[PET-OMAD-S (machine-learned potential)] monoclinic La4BiAsSb2 (space group P2/m): mean atomic volume = 33.3 Å³ per atom